Computed values

MoPd3 (space group I4/mmm); SevenNet-0 (machine-learned potential); compression modulus 195 GPa
TaVMnOs (space group I4/mmm); MACE-MPA-0 (machine-learned potential); V/N 14.1 A^3/atom
Cs3Ag3As2 (space group R-3m); HSE06; calculated Eg 2.08 eV
InGaP2 (space group Pmc21), (010) surface, 13.9 Å film; HSE06; surface formation energy 0.68 J/m^2
Ba3Sr3Bi2SbCl3 (space group Cm); r2SCAN; V/N 38.3 A^3/atom
La5Ga2Sn (space group I4/mcm); HSE06; near-Fermi-level density of states (DOS, window half-width ≈ 0.4 eV) 0.766 states/eV per atom
TiVAl2(100) surface (space group I4/mmm), 5.8 Å film; PET-OMat-S (machine-learned potential); surface formation energy 1.71 J/m^2
Nb2CSe2 (space group R-3m), 2D sheet, 2 layers; HSE06+D3(BJ) (remark: doubtful: the differences between the cells may be largely numerical noise or rounding); workfunction 5.14 eV
Gd3InO6 (space group R-3), Zn_In (site 2 of 2), 1 in 4; r2SCAN; substitution energy E_sub 3.04 eV
ordered Ga0.6Al0.4P0.4Sb0.6(010) surface (space group Cm), 4.1 Å film; r2SCAN; average nearest-neighbor distance 2.392 Å; height difference between the highest and lowest nuclei in the film 3.020 Å; shortest interatomic contact 2.284 Å
Y2CoAl (space group P4/mmm); PBEsol (remark: without LO-TO splitting); highest phonon wavenumber at q = 0 (without LO–TO splitting) 243 cm-1
Pt5Ni(010) surface (space group Cmmm), 17.4 Å film; PBEsol+DMFT; calculated Eg 0.00 eV
Nb2Cr3Fe (space group R-3m), Ta substituting for Nb, 1 in 8; HSE06 (remark: doubtful: it includes the strain energy of another functional's geometry); substitution energy E_sub -0.23 eV
Ca2Rh4Sn3Sb (space group P-4m2), neutral Rh vacancy (site 3 of 3), 30-atom cell, from the pure elements; HSE06 (remark: doubtful: it includes the strain energy of another functional's geometry); defect formation energy 1.43 eV
Sc8AgGa2 (space group C2/m); PET-OMAD-S (machine-learned potential); Hill-averaged shear modulus GH 20.42 GPa; Young's modulus (Voigt–Reuss–Hill average) 55.07 GPa; Voigt-Reuss-Hill Poisson ratio ν_VRH 0.348; longitudinal wave velocity of the polycrystalline aggregate 4.513 km s⁻¹; polycrystalline shear wave velocity 2.179 km s⁻¹; Debye temperature from elastic constants 263.0 K
Ti5PtZn2 (space group I4/mmm), (100) surface, 5.7 Å film; HISS; workfunction 4.07 eV
Zr6PtPd (space group Pm-3), V_Pt^{×}, 32-atom cell; r2SCAN+SOC; near-Fermi-level density of states (DOS, window half-width ≈ 0.4 eV) 1.097 states/eV per atom
ordered InTe0.25S0.75 (space group Pm); HSE06; calculated Eg 1.02 eV
WSi3O8 (space group C222); rev-vdW-DF2 (remark: doubtful: it includes the strain energy of another functional's geometry); formation energy -2.33 eV/atom
Ta3Nb2VN3 (space group Cm); MS2 (remark: doubtful: it includes the strain energy of another functional's geometry); energy of mixing ΔE_mix (reference states: TaNbN and TaVN, both in space group Cm) 9.120 meV per atom
CoPd2(001) surface (space group C2/m), 5.9 Å film; HSE06 (remark: doubtful: the cells may be in different spin or electronic states, so their differences needn't come from the stated change); total magnetic moment per atom 0.94 μB per atom
In3Te (space group P4/mmm); r2SCAN+SOC; mean carrier speed at the Fermi energy 9.329 10⁵ m/s
CrRh3 (space group Pm-3m), (311) surface, 5.6 Å film; PBEsol; workfunction 4.55 eV
Sc2Pt3Sn(10-10) surface (space group P-3m1), 11.9 Å film; HSE06 (remark: doubtful: it includes the strain energy of another functional's geometry); surface formation energy 1.22 J/m^2